Simulation summary

formula & symmetry & system & functional & remark & result & lab value \\
\hline
Mg2HgZn2Te5 & Imm2 & - & DFT-PBEsol & - & theoretical widest gap near the Fermi level 0.927 eV; theoretical gap between filled and empty levels 0.927 eV & - \\
FrKCl2 & R-3m & neutral Li interstitial (Li(i)), supercell size: 28 atoms & hybrid DFT (HSE06) & doubtful: the moment doesn't fit the electron count, so bands are partly filled on this k-mesh & theoretical widest gap near the Fermi level 5.069 eV; theoretical gap between filled and empty levels 0.000 eV; net spin moment of the cell 0.750 μB; largest spin moment on one atom 0.073 μB & - \\
In2GaAlP4 & Amm2 & S substituting for P (next to 2 Ga and 2 In), 1 in 24 & r2SCAN+D4 & - & theoretical widest gap near the Fermi level 1.385 eV; theoretical gap between filled and empty levels 0.000 eV & undoped Al0.25Ga0.25In0.5P (alloy, F-43m): band gap = 2.25 eV (disordered alloy, at direct-indirect crossover composition) \\
hexagonal YGaO3 & P63cm & - & hybrid DFT (HSE06) & - & theoretical widest gap near the Fermi level 4.781 eV; theoretical gap between filled and empty levels 4.781 eV & - \\
LuWO4Cl & P-1 & neutral O vacancy (VO) (site 1 of 4), supercell size: 28 atoms & DFT-PBEsol & - & theoretical widest gap near the Fermi level 1.525 eV; theoretical gap between filled and empty levels 1.287 eV & - \\
lithium niobate-type zinc metagermanate & - & Se replacing O (SeO), 1/24 substitution & hybrid DFT (HSE06) & - & theoretical widest gap near the Fermi level 2.269 eV; theoretical gap between filled and empty levels 2.269 eV & - \\
YVO4 (yttrium vanadate) & C2/c & Nb replacing Y (Nb(Y)), 1/4 substitution & B3PW91 & doubtful & theoretical widest gap near the Fermi level 2.146 eV & undoped YVO4 (I41/amd): band gap = 3.7 eV (phosphor host, Eu activated) \\
CsPH & P1 & neutral H vacancy (VH) (3-fold site), supercell size: 36 atoms & hybrid DFT (HSE06) & - & theoretical widest gap near the Fermi level 1.666 eV; theoretical gap between filled and empty levels 1.666 eV; net spin moment of the cell 1 μB; largest spin moment on one atom 0.234 μB & - \\
TlCr5S8 & C2/m & - & hybrid DFT (HSE06) & not the ground state & theoretical widest gap near the Fermi level 1.656 eV; theoretical gap between filled and empty levels 1.656 eV; largest spin moment on one atom 2.981 μB & - \\
Ga3PAs2 & C222 & - & r2SCAN+D3(BJ) & - & theoretical widest gap near the Fermi level 1.436 eV; theoretical gap between filled and empty levels 1.436 eV & - \\
Al4PAsSb2 & I-4 & neutral Al vacancy (VAl), supercell size: 40 atoms & hybrid DFT (HSE06) & - & theoretical widest gap near the Fermi level 0.902 eV; theoretical gap between filled and empty levels 0.000 eV & - \\
Sr3Sc2O6 & I4/mmm & - & HLE16 & - & theoretical widest gap near the Fermi level 3.956 eV; theoretical gap between filled and empty levels 3.956 eV & - \\